MnIr2Al3 [P4/mmm] / r2SCAN meta-GGA / ΔE_f: -0.79 eV/atom
cubic HfPdAgAl [F-43m, cubic] / r2SCAN meta-GGA / ΔE_f: -0.48 eV/atom
tetragonal Cs5HF4 [I4/m, tetragonal] / r2SCAN meta-GGA / ΔE_f: -2.34 eV/atom
orthorhombic ScTa5Nb3 [Imm2, orthorhombic] / HSE06 hybrid DFT / ΔE_f: 0.09 eV/atom
trigonal Y3PBi2 [P-3m1, trigonal] / N12 (remark: doubtful: it includes the strain energy of another functional's geometry) / ΔE_f: -0.99 eV/atom
cubic Mg2SiSe4 [Fd-3m, cubic] / PET-MAD-S 1.6 (machine-learned potential) / ΔE_f: -0.95 eV/atom
tetragonal CaY2As2 [P4/mbm, tetragonal] / GGA-PBEsol / ΔE_f: -1.21 eV/atom
monoclinic AuAsTe [Cm, monoclinic] / HSE06 hybrid DFT (remark: doubtful: it includes the strain energy of another functional's geometry) / ΔE_f: 0.01 eV/atom
orthorhombic Ba5SrTa2N6 [Amm2, orthorhombic] / SG4 (remark: doubtful: it includes the strain energy of another functional's geometry) / ΔE_f: -0.79 eV/atom
Rh4Co4Hg4Al3Ga [P-43m] / MACE-MPA-0 (machine-learned potential) / ΔE_f: -0.07 eV/atom
monoclinic Zr2HfTaC2N2 [C2/m, monoclinic] / HSE06 hybrid DFT (remark: doubtful: it includes the strain energy of another functional's geometry) / ΔE_f: -1.35 eV/atom
Co7PdNi2 [P3m1] / GGA-PBEsol / ΔE_f: 0.05 eV/atom
Ta2Nb4CN5 [C2/m] / MS-B86bl (remark: doubtful: it includes the strain energy of another functional's geometry) / ΔE_f: -0.93 eV/atom
tetragonal BaAuIn2Si [I4mm, tetragonal] / r2SCAN meta-GGA / ΔE_f: -0.54 eV/atom
CaLa3In8 [R3m] / MACE-MPA-0 (machine-learned potential) / ΔE_f: -0.45 eV/atom
trigonal HfZrCTe [P-3m1, trigonal] / MS1 (remark: doubtful: it includes the strain energy of another functional's geometry) / ΔE_f: -0.93 eV/atom
orthorhombic IrRh5Pt2Al8 [Fmmm, orthorhombic] / HSE06 hybrid DFT / ΔE_f: -1.26 eV/atom
orthorhombic Zr2Nb3MoN6 [Amm2, orthorhombic] / r2SCAN meta-GGA / ΔE_f: -1.31 eV/atom
tetragonal BaSr2ReO6 [I4/m, tetragonal] / MACE-MPA-0 (machine-learned potential) / ΔE_f: -2.45 eV/atom
monoclinic Bi2Sb2STe5 [P2/m, monoclinic], free-standing 2D crystal, 1-layer / r²SCAN+D3(BJ) / ΔE_f: -0.16 eV/atom
monoclinic RbHgF2Br [P21/m, monoclinic] / GGA-PBEsol / ΔE_f: -1.68 eV/atom
Nb6WRh [I4/mmm] / GGA-PBEsol / ΔE_f: -0.13 eV/atom
fluorite-type PtSn2 / DFT-LDA (remark: doubtful: it includes the strain energy of another functional's geometry) / ΔE_f: -0.50 eV/atom
tetragonal Ca4PbTe5 [I4/mmm, tetragonal] / DFT-LDA (remark: doubtful: it includes the strain energy of another functional's geometry) / ΔE_f: -1.47 eV/atom